Calculated properties

AuAg3 intermetallic (Fmmm) | BEEF-vdW | computed band gap 0.0 eV
WSTe (R3m), 2 GPa | HSE06@PBE | computed band gap 0.9 eV
ordered TaSi0.5Ge1.5 (P3m1) | optPBE-vdW | computed band gap 0.0 eV [experiment: TaSi0.5Ge1.5 (alloy): band gap 0 eV (metallic, no gap)]
CaLa2TiO6 (calcium lanthanum titanium oxide) (R-3) | GW (G0W0 from PBE) | computed band gap 5.4 eV
CaS2 (I4/mcm) | DD-PBE0 | computed band gap 2.3 eV
AgFeSe2 (silver iron selenide) (I-42d), constrained to the AgFeS2 lattice | HSE06 | computed band gap 1.5 eV [experiment: unstrained AgFeSe2 (chalcopyrite, I-42d): band gap 0.23 eV]
Ga2Sb2SeSTe4 (P2/m) | HSE06+D3(BJ) | computed band gap 0.0 eV
Y4SbP2Se (P2/m), constrained to the Y4AsP2Se lattice | HSE06 | computed band gap 0.0 eV
NaCuO (sodium copper oxide) (I4/mmm) | rVV10+U | computed band gap 1.7 eV
ordered Zn0.75Hg0.25Se (P-43m) | HSE06 | computed band gap 1.6 eV
Pd2CuAs (palladium copper arsenide) (Fm-3m) | PBEsol | computed band gap 0.0 eV
I4Br3F (Imm2) | HSE06+D3(BJ) | computed band gap 2.2 eV
RhIr intermetallic (P-3m1) | HSE06 | computed band gap 0.0 eV
Mg3BN3 (P4/mmm) | HSE06 | computed band gap 1.4 eV
Cd5SSe3Te (R3m), 8 GPa | TASK | computed band gap 1.4 eV
Ga4SnO8 (gallium tin oxide) (C2/m) | PBEsol | computed band gap 2.1 eV